DFT results

[DD-r²SCANH] Li2Mg2TlGaO6 (C2), +1.5% biaxial strain in the (001) plane, other dimensions held: calculated Eg = 4.00 eV
[vdW-DF-cx] NbMnTe4 (P2/m), on the lattice of IrMnTe4: calculated Eg = 0.00 eV
[PBEsol] BeAg2SnTe4 (I-42m), +0.75% shear strain between [100] and [001]: calculated Eg = 0.00 eV
[TASK] AgPbIrH6 (#156): calculated Eg = 2.41 eV